First-principles data

DFT (r2SCAN) gives a V_N^0 center (site 2 of 3) in Ti6N5 [C2/m, no. 12] (33 atoms per supercell) an average DOS within approximately ±0.4 eV of the Fermi level of 0.448 states/eV per atom.

DFT (r2SCAN) gives a V_Pd^0 center in Pd3TlH [Pm-3m, no. 221] (40 atoms per supercell) an average DOS within approximately ±0.4 eV of the Fermi level of 0.123 states/eV per atom.

hybrid DFT (HSE06) gives Li2Ni13Au5 [P1, no. 1] (near configuration) (remark: doubtful: the run may have ended in a false, metastable or unconverged electronic or spin state) an average DOS within approximately ±0.4 eV of the Fermi level of 0.207 states/eV per atom, a spin polarization near E_F of 2.67 %, a total spin moment per cell of 11.15 Bohr magnetons and a largest atomic spin magnetic moment of 0.913 Bohr magnetons.

DFT (r2SCAN) gives a neutral Rh vacancy (next to 2 Mo and 10 Rh) in MoRh7 [Fm-3m] (32-atom cell) an average DOS within approximately ±0.4 eV of the Fermi level of 1.110 states/eV per atom.

DFT (r2SCAN) gives FePt2Ni [P4mm, no. 99] an average DOS within approximately ±0.4 eV of the Fermi level of 0.830 states/eV per atom, a spin polarization near E_F of -49.78 % and a largest atomic spin magnetic moment of 3.276 Bohr magnetons.

DFT-LDA predicts that CoAg2Cu [P3m1, no. 156] has an average DOS within approximately ±0.4 eV of the Fermi level of 0.649 states/eV per atom, a spin polarization near E_F of -50.98 % and a largest atomic spin magnetic moment of 1.714 Bohr magnetons.

DFT (r2SCAN) gives PdCu3N [Pm-3m] an average DOS within approximately ±0.4 eV of the Fermi level of 0.108 states/eV per atom.

vdW-DF3-opt2 gives 2H-NbSe2 [P63/mmc] an average DOS within approximately ±0.4 eV of the Fermi level of 0.743 states/eV per atom.

hybrid DFT (HSE06) predicts that FeAl5 [Pmma] has an average DOS within approximately ±0.4 eV of the Fermi level of 0.217 states/eV per atom.

rev-vdW-DF2 gives a V_Nb^0 center (site 3 of 5) in Ta2Nb9 [C2/m, no. 12] (33 atoms per supercell) an average DOS within approximately ±0.4 eV of the Fermi level of 1.351 states/eV per atom.

r2SCAN+SOC gives Ti2Pd3In [P-3m1, no. 164] an average DOS within approximately ±0.4 eV of the Fermi level of 0.854 states/eV per atom.

hybrid DFT (HSE06) gives a V_N^0 center (site 1 of 3) in Ti8C3N5 [P-1, no. 2] (32 atoms per supercell) an average DOS within approximately ±0.4 eV of the Fermi level of 0.265 states/eV per atom.

DFT (r2SCAN) gives a v_S^0 center (site 6 of 8) in V2WMoS8 [P3m1, no. 156] (36 atoms per supercell) an average DOS within approximately ±0.4 eV of the Fermi level of 0.162 states/eV per atom, a spin polarization near E_F of -51.41 %, a total spin moment per cell of 5.78 Bohr magnetons and a largest atomic spin magnetic moment of 0.953 Bohr magnetons.

DFT-LDA predicts that Hf3Ti4C2N5 [R3m, no. 160] has an average DOS within approximately ±0.4 eV of the Fermi level of 0.340 states/eV per atom.

DFT (PBEsol) predicts that V3PtN [Pm-3m, no. 221] has an average DOS within approximately ±0.4 eV of the Fermi level of 0.924 states/eV per atom.

hybrid DFT (HSE06) gives an Au_Pd center (site 1 of 2) in MgPd2Cu [I4/mmm, no. 139] (1/16 substitution) an average DOS within approximately ±0.4 eV of the Fermi level of 0.197 states/eV per atom.